Computed values

| Formula | Space group | Case | Method | Remark | Mean electron effective mass [m_e] |
|---|---|---|---|---|---|
| indium oxybromide | Pmmn | nanosheet, 2 layers thick | rev-vdW-DF2 | - | 0.28 |
| AlIn3P4 | Amm2 | - | DFT (LDA) | - | 0.09 |
| Sn4S5Se3 | Pm | - | LAK | doubtful | 0.37 |
| B4N3P | R-3m | - | GLLB-SC | - | 0.80 |
| Cs4BrCl3 | Im-3m | - | DFT-PBEsol | - | 0.32 |
| BaSrTi2O6 | Fm-3m | - | DFT (LDA) | - | 0.54 |
| Sn3Se4S2 | P-1 | nanosheet, 2 layers thick | PBE+D3(BJ) | doubtful | 0.33 |
| TiHf2S6 | C2/m | - | rev-vdW-DF2 | doubtful | 0.65 |
| Al2GaInO6 | Cm | - | DFT (LDA) | - | 0.30 |
| Pb2SeSO6 | Pm | - | optB88-vdW | - | 0.52 |
| MoW3O12 | Im-3m | - | DFT-r2SCAN | doubtful | 0.25 |
| InAlSc4Y2N8 | P-1 | - | DFT-PBE | - | 0.35 |
| 1T-hafnium disulfide | - | nanosheet, 3 layers thick | r²SCAN+D3(BJ) | - | 0.47 |
| In6Te2Se3S | Cm | - | r²SCAN+D3(BJ) | - | 0.14 |
| La4SeSO12 | C2 | - | PBE+D3 | - | 1.28 |
| MoVTaO8 | - | nanosheet | DFT-r2SCAN | - | 1.19 |